r2SCAN-D4//ωB97X-D3(BJ) predicts that gaseous TaMeCl3 (name: trichloro(methyl)tantalum) (remark: not checked against measurements) has a vertical ionization energy of 7.15 eV, an adiabatic ionization energy of 6.67 eV and a vertical electron affinity of 1.08 eV. DD-RSH-CAM gives a substitutional Au impurity at the Si site (Au_Si) in tetragonal GeSi3 (space group #115) (an ordered alloy, on the 2g site with 2 Si + 2 Ge neighbours at a mean 2.38 Å) (remark: this method missed its lab check) a highest stable charge of 1 e and a lowest stable charge of -1 e. r2SCAN+rVV10 gives a 180° domain wall lying on (11-20) in R3c LiNbO3 (the Y wall, at +3% biaxial strain across the polar axis) a wall width 2ξ of a tanh profile of 2.7 Å. r2SCAN+rVV10 predicts that a top Mg atom (originally bonded to 5 O) carrying 1 HCOO (the surface has 1 H on its O atoms) on bare MgO(100) (1.41 nm² cell) has a Bader charge of the Mg atom of 1.75 e, a total Bader charge of the ligands of -0.90 e, an outward displacement of the Mg atom of 0.16 Å, a length of the Mg atom's shortest bond to the surface of 2.01 Å and a number of the Mg atom's remaining bonds to the surface of 5.